Simulation summary

solid Lu(C10H10F7O2)3(bipy) (C10H10F7O2 has SMILES CC(C)(C)C(=O)C=C([O-])C(F)(F)C(F)(F)C(F)(F)F), molecular crystal, space group P21/c, Z = 4 in the primitive cell, hypothetical structure based on the Dy analogue by r2SCAN-D4//rev-vdW-DF2 (remark: the same calculation in rev-vdW-DF2 missed its lab check on differences between like compounds) => energy of sublimation in the static-lattice approximation 177.7 kJ mol⁻¹, estimated sublimation enthalpy ΔH_sub at 298 K (static ΔE_sub − 2RT) 172.7 kJ mol⁻¹, D4 dispersion contribution to the static sublimation energy 122.9 kJ mol⁻¹
solid Sm(C5H4SiMe3)3 (C5H4SiMe3 has SMILES C[Si](C)(C)c1cc[cH-]c1), molecular crystal, space group Pbca, 8 formula units per primitive cell by rev-vdW-DF2 (remark: this method missed its lab check on differences between like compounds; this functional's sublimation energies depend on the pseudopotentials) => energy of sublimation in the static-lattice approximation 152.9 kJ mol⁻¹, estimated sublimation enthalpy ΔH_sub at 298 K (static ΔE_sub − 2RT) 147.9 kJ mol⁻¹, cohesive energy of the crystal relative to unrelaxed molecules 165.4 kJ mol⁻¹, molecular relaxation energy (gas-phase minimum minus isolated molecule at its crystal geometry) -12.5 kJ mol⁻¹
sublimation Ag3(C5ClF6N2)3(s) → Ag3(C5ClF6N2)3(g) (C5ClF6N2 has SMILES FC(F)(F)c1n[n-]c(C(F)(F)F)c1Cl), molecular crystal, space group Pbca, 8 formula units per primitive cell, an ordered model of a disordered crystal by r2SCAN-D4//rev-vdW-DF2 (remark: the same calculation in rev-vdW-DF2 missed its lab check on differences between like compounds) => energy of sublimation in the static-lattice approximation 199.4 kJ mol⁻¹, estimated sublimation enthalpy ΔH_sub at 298 K (static ΔE_sub − 2RT) 194.4 kJ mol⁻¹, D4 dispersion contribution to the static sublimation energy 120.3 kJ mol⁻¹
solid Ta(iPr-guan)(C5Me5)(NtBu), P21/c molecular crystal with 4 formula units in the primitive unit cell by rev-vdW-DF2 (remark: this method missed its lab check on differences between like compounds; this functional's sublimation energies depend on the pseudopotentials) => energy of sublimation in the static-lattice approximation 136.7 kJ mol⁻¹, estimated sublimation enthalpy ΔH_sub at 298 K (static ΔE_sub − 2RT) 131.7 kJ mol⁻¹, cohesive energy of the crystal relative to unrelaxed molecules 146.8 kJ mol⁻¹, molecular relaxation energy (gas-phase minimum minus isolated molecule at its crystal geometry) -10.1 kJ mol⁻¹
the sublimation 1/2 In2(C4H7O3)2(Me)4(s) → InC6H13O3(g) (C4H7O3 has SMILES COC(=O)C(C)[O-]), molecular crystal, space group P21 by PBE0-D4//rev-vdW-DF2 (remark: the same calculation in rev-vdW-DF2 missed its lab check on differences between like compounds) => energy of sublimation in the static-lattice approximation 136.8 kJ mol⁻¹, enthalpy of sublimation at 298 K 129.9 kJ mol⁻¹
solid Hf(C15H39N4Si3)(Me) (C15H39N4Si3 has SMILES C[Si](C)(C)[N-]CCN(CC[N-][Si](C)(C)C)CC[N-][Si](C)(C)C), molecular crystal, space group Pbca, 8 formula units per primitive cell, hypothetical packing copied from the Zr analogue by r2SCAN+rVV10//rev-vdW-DF2 (remark: the same calculation in rev-vdW-DF2 missed its lab check on differences between like compounds) => energy of sublimation in the static-lattice approximation 124.5 kJ mol⁻¹, estimated sublimation enthalpy ΔH_sub at 298 K (static ΔE_sub − 2RT) 119.6 kJ mol⁻¹
solid Pd(C11H11N2)(acac) (C11H11N2 has SMILES Cc1cc(C)c(-c2ccccn2)[n-]1), molecular crystal, space group P21/c, 8 formula units per primitive cell by r2SCAN+rVV10//rev-vdW-DF2 (remark: the same calculation in rev-vdW-DF2 missed its lab check on differences between like compounds) => energy of sublimation in the static-lattice approximation 156.2 kJ mol⁻¹, estimated sublimation enthalpy ΔH_sub at 298 K (static ΔE_sub − 2RT) 151.3 kJ mol⁻¹
the sublimation 1/2 Mg2(NiPr2)2(tBu)2(s) → MgC10H23N(g), molecular crystal, space group P21/c, 4 formula units per primitive cell by r2SCAN+rVV10//rev-vdW-DF2 (remark: the same calculation in rev-vdW-DF2 missed its lab check on differences between like compounds) => energy of sublimation in the static-lattice approximation 185.9 kJ mol⁻¹, estimated sublimation enthalpy ΔH_sub at 298 K (static ΔE_sub − 2RT) 180.9 kJ mol⁻¹